Calculated properties

Crystal & Space group & System & experimental value & Method & Remark & Result \\
\hline
AlB2-type zirconium diboride & - & (11-22) face & ZrB2 (P6/mmm): work function 3.7 eV (probably effective work function, thermionic emission) & DFT (r2SCAN) & - & work function 3.7 eV \\
orthorhombic beryllium silicon nitride & Pna2$_{1}$ & Ne interstitial defect & - & the study of a defect (r²SCAN, against HSE06's band edges) & - & defect's formation energy in mid-gap, under the growth that favours it 6.91 eV; interstitial's formation energy in mid-gap, from its element 6.91 eV \\
TaSiS & P4/nmm & - & - & DFT (r2SCAN) & - & net magnetic moment 0.0 μB/atom \\
BaAs & P-62m & - & - & hybrid DFT (HSE06) & - & calculated least direct gap 1.11 eV; calculated band gap with spin-orbit coupling 0.86 eV \\
Ga$_{2}$Fe$_{5}$Si & I4/mmm & - & - & DFT (r2SCAN) & - & volume 12 Å³/atom \\
NiMoPS2 & P3m1 & - & - & DFT (r2SCAN) & - & volume 17 Å³/atom \\
AlCa$_{2}$SbO$_{6}$ & R-3 & (01-15) face & - & DFT (r2SCAN) & may be polar & surface energy 1.5 J/m2 \\
beta-chromium arsenate & - & - & - & DFT (r2SCAN) & - & bulk modulus 109 GPa \\
Chevrel-phase UMo6S8 & - & - & - & DFT (r2SCAN) & - & density 6.47 g/cm³; energy above competing phases -53 meV/atom; cohesive energy 5.21 eV/atom; states at Fermi level 0.34 per eV per atom \\
CaTe & F-43m & - & - & r²SCAN+rVV10 & - & net magnetic moment 0.0 μB/atom \\
Dy$_{8}$Si$_{8}$O$_{27}$ & P2/m & (11-1) face & - & DFT (r2SCAN) & 4f levels left out & ionization energy 5.6 eV \\
CoLaSi & P2$_{1}$3 & (110) face & - & DFT (r2SCAN) & on (110), nearest to Co & energy of CH4's fragments side by side in r2SCAN -0.49 eV \\